{"formula": "N2H4(ads) → NH2NH(ads) + H(ads) on Rh(111) with 1.3 nm⁻² of preadsorbed hexafluoroacetylacetonate", "case": "1.57 nm² cell, hfac: hexafluoroacetylacetonate", "xc": "optB88-vdW//rev-vdW-DF2", "remark": "not checked against measurements", "reaction energy (each species adsorbed separately) [eV]": -0.05}
{"formula": "HCOOH* → CHOH* + O* on Ru(10-15) precovered with 8.9 CO/nm²", "case": "1.35 nm² cell", "xc": "RPBE//rev-vdW-DF2", "remark": "not checked against measurements; the layer rearranges into a higher form than its reference, and a lower one may exist; the search may have missed a lower arrangement of the layer", "reaction energy (each species adsorbed separately) [eV]": 0.80}
{"formula": "the reaction NH3* → NH2* + H* on Mo(110) precovered with 1.7 acac per nm²", "case": "1.75 nm² cell, acac: acetylacetonate", "xc": "optB88-vdW//rev-vdW-DF2", "remark": "not checked against measurements; the search may have missed a lower arrangement of the layer", "reaction energy (each species adsorbed separately) [eV]": -1.05}
{"formula": "CCH2CH2CCCHCHC* dissociation into CCH2CH2C* and CCHCHC* on N-precovered Ir(111) (3.9 N/nm²)", "case": "1.03 nm² cell", "xc": "rev-vdW-DF2", "remark": "not checked against measurements", "reaction energy (each species adsorbed separately) [eV]": 0.12}
{"formula": "the reaction Si3H8* → SiH3SiHSiH3* + H* on Si-terminated tetragonal MoSi2(112) precovered with 5.6 I per nm²", "case": "1.24 nm² cell", "xc": "RPBE//rev-vdW-DF2", "remark": "not checked against measurements; the surface itself rearranges; the layer rearranges into a higher form than its reference, and a lower one may exist; the search may have missed a lower arrangement of the layer", "reaction energy (each species adsorbed separately) [eV]": 0.94}
{"formula": "the reaction HfCp2Cl2* + Si* → HfCp2Cl* + SiCl* on Si-terminated HfSi(210) (axes b < c < a)", "xc": "r2SCAN+rVV10//rev-vdW-DF2", "remark": "this method puts whole depositions too far uphill", "reaction energy (each species adsorbed separately) [eV]": 0.71}
{"formula": "reaction BH3* + I* → BH2* + HI* on the Cu(111) surface", "xc": "r2SCAN+rVV10//rev-vdW-DF2", "remark": "not checked against measurements", "reaction energy (each species adsorbed separately) [eV]": 2.38}
{"formula": "amorphous La2Si2O7", "case": "reaction La-O + H2 → La-H + H-O of one molecule with one La-O bond, at one 2.43 Å bond picked as typical, with the attacked La bonded to 8 O, and the leaving O to 1 Si and 2 La at angles of 108° and 157° to the bond", "xc": "r2SCAN on r2SCAN+rVV10 geometries", "remark": "the same calculation in r2SCAN+rVV10 missed its lab check on reaction energies; a learned potential made the glass; other bonds change too; the search is unsure in glasses with a metal; the attacked bond doesn't fully break", "reaction energy (from the free gas and the empty glass, negative if favourable) [eV]": 1.76}
{"formula": "formation of CH3CCHC* and H* from adsorbed CH3CHCHC on (010)-oriented ScSi with Sc/Si surface termination (Miller indices for c < a < b)", "xc": "optB88-vdW//rev-vdW-DF2", "remark": "not checked against measurements", "reaction energy (each species adsorbed separately) [eV]": -0.17}
{"formula": "otherwise H-covered Ge(001)-2×1", "case": "reaction SiH2CH3* + H* → SiH2* + CH4(g) (elimination from an adsorbed fragment; the group's CH3 leaves with the other site's H) at the two atoms of one dimer (Ge-SiH2CH3 and Ge-H), 2.56 nm² cell", "xc": "RPBE//r2SCAN+rVV10", "remark": "not checked against measurements; the path's product lies well above the lowest", "reaction energy (to the separated products) [eV]": 1.24, "reaction energy (to the adsorbed products, before desorption) [eV]": 1.32, "desorption energy of the gaseous product [eV]": -0.07}
{"formula": "reaction NiCl2* + H* → NiCl* + HCl* on Ni-terminated δ-Ni2Si(100) (axes b < a < c) precovered with 11.5 H per nm²", "case": "1.05 nm² cell", "xc": "r2SCAN+rVV10//rev-vdW-DF2", "remark": "this method puts whole depositions too far uphill; an adsorbed state may be short-lived", "reaction energy (each species adsorbed separately) [eV]": -0.12}
{"formula": "MgF2(110)", "case": "ligand transfer F* + AlCl(CH3)2 → Cl* + AlF(CH3)2, which hands Cl to a top Mg atom (originally bonded to 5 F), 1.58 nm² cell", "xc": "rev-vdW-DF2//r2SCAN+rVV10", "remark": "not checked against measurements; the ligand ends on another atom", "reaction energy (from the separated reactants to the separated products) [eV]": 0.17}
{"formula": "Ta(NH3)I5*-to-Ta(NH2)(HI)I4* step on an ε-TaN(10-11) slab terminated by N atoms", "xc": "rev-vdW-DF2", "remark": "this method puts whole depositions too far uphill", "reaction energy (each species adsorbed separately) [eV]": 1.38}
{"formula": "amorphous hydrogenated silicon carbide (a-SiC:H) containing 42 at.% hydrogen (Si40C44H60 model)", "case": "reaction Si-C + H2S → Si-SH + H-C of one molecule with one Si-C bond, at one 1.86 Å bond picked as typical, with the attacked Si bonded to 1 H and 3 C, and the leaving C to 4 Si at angles of 95°, 104° and 109° to the bond", "xc": "r2SCAN on r2SCAN+rVV10 geometries", "remark": "the same calculation in r2SCAN+rVV10 missed its lab check on reaction energies; the glass is a bond-switching model", "reaction energy (from the free gas and the empty glass, negative if favourable) [eV]": 1.81}
{"formula": "reaction Co(Me-amd)* → Co* + Me-amd* on Co/Si-terminated CoSi2(110)", "case": "Me-amd: N,N'-dimethylacetamidinate", "xc": "r2SCAN+rVV10//rev-vdW-DF2", "remark": "this method puts whole depositions too far uphill", "reaction energy (each species adsorbed separately) [eV]": -0.48}
{"formula": "Si0.5Ge0.5(100) 2×1 with a single F bonded to each dimer atom", "case": "etch step (*Si)SiF3 + F(g) → *Si• + SiF4(g) (F• breaking the last Si-Si back bond; once the site has reacted with 2 F2), at a site where one Si atom starts bonded to F at 1.56, F at 1.58, F at 1.59, Si at 2.34 Å, 1.22 nm² cell", "xc": "HSE06-D3(BJ)//r2SCAN+rVV10", "remark": "not checked against measurements; its electronic state is in doubt; one random arrangement of the alloy", "reaction energy (from the separated reactants to the adsorbed products, before desorption) [eV]": -4.57, "desorption energy of the gaseous product [eV]": 0.46}